DFT results

We ran PBEsol on the (10-10) surface of Ta<sub>2</sub>RuFe<sub>3</sub> in P6<sub>3</sub>/mmc (12.4 Å film) (remark: doubtful) and found that its surface energy σ is 3.3 J/m2. When the (100) surface of CaNiPN in P4/nmm (7.2 Å film) is calculated with r2SCAN+rVV10, the surface energy σ is 1.6 J/m2. When the (100) surface of NbRhPtCu in I-4m2 (3.9 Å film) is calculated with LDA (remark: doubtful: it includes the strain energy of another functional's geometry), the surface energy σ is 2.8 J/m2. We ran HSE06 on the (11-20) surface of CoPt2Ni in R-3m (6.7 Å film) (remark: doubtful: it includes the strain energy of another functional's geometry) and found that its surface energy σ is 2.0 J/m2. We ran OFR2 on the (100) surface of SrRhPdP2 in I-4m2 (8.3 Å film) (remark: doubtful: it includes the strain energy of another functional's geometry) and found that its surface energy σ is 0.9 J/m2. We ran LDA on the (100) surface of Sn2HgBi2 in P-1 (4.4 Å film) and found that its surface energy σ is 0.6 J/m2. When the (111) surface of Ra<sub>2</sub>Sn in Fm-3m (9.8 Å film) is calculated with HSE06, the surface energy σ is 0.3 J/m2. When the (110) surface of InGeI3 in Cmcm (12.4 Å film) is calculated with HSE06 (remark: doubtful: the cells may differ in a second way, such as a distortion that only some of them made, so their differences needn't come from the stated change), the surface energy σ is 0.1 J/m2. We ran PBEsol on the (010) surface of Tl<sub>5</sub>Cl<sub>3</sub>Br<sub>2</sub> in C2/m (8.8 Å film) and found that its surface energy σ is 0.1 J/m2. We ran PBEsol on the (100) surface of ScGe2 in Cmcm (7.7 Å film) and found that its surface energy σ is 1.5 J/m2. When the (110) surface of fergusonite LaNbO<sub>4</sub> (9.8 Å film) is calculated with PBEsol, the surface energy σ is 1.0 J/m2. We ran r2SCAN on the (001) surface of MgSn<sub>2</sub> in C2/m (8.6 Å film) and found that its surface energy σ is 0.3 J/m2.